First-principles data

With ωB97M-V//ωB97X-D3(BJ), we obtain for the gas-phase dissociative electron attachment e⁻ + TiHF2 → TiHF + F⁻ (remark: not checked against measurements) a thermochemical threshold energy at 0 K of 2.99 eV.
Calculations on the formation of the AsCl⁺/Cl⁻ ion pair in electron collisions with free AsCl2 molecules with B2GP-PLYP-D3(BJ)//ωB97X-D3(BJ) (remark: not checked against measurements) yield a thermochemical threshold energy at 0 K of 8.50 eV.
Calculations on the gas-phase dissociative ionization e⁻ + Ti(SiMe3)Cl3 → TiCl3 + SiMe3⁺ + 2 e⁻ with ωB97M-V//ωB97X-D3(BJ) (remark: not checked against measurements) yield a thermochemical threshold energy at 0 K of 7.94 eV.
With ωB97M-V//ωB97X-D3(BJ), we obtain for Fe(CO)3⁻ formation by electron attachment to gas-phase FeCl(CO)3 with loss of a neutral chlorine atom (remark: not checked against measurements; a ground state's spin is unsure) a thermochemical threshold energy at 0 K of 2.30 eV.